First-principles data

| compound | space group | system | method | remark | result |
|---|---|---|---|---|---|
| columbite Nb₂CaO₆ | - | ε_biax = -0.75% in the (001) plane | LDA | doubtful | hole mass (harmonic mean over directions) 1.820 m_e |
| AuCdSb | F-43m | +2.4% uniaxial strain along [001] | PBE | - | volume 24.9 Å³ per atom |
| Hf2Zr2CN3 | P-6m2 | on the lattice of Hf2Mo2CN3 | PBE | - | density of states within about 0.2 eV of the Fermi level 0.326 states/eV per atom |
| tantalum vanadium oxide (Ta₃VO₁₀) | Pm, no. 6 | at p = 4 GPa | PBEsol | - | longest distance from O to its first shell of neighbours 2.160 Å; change in volume -2.370 % |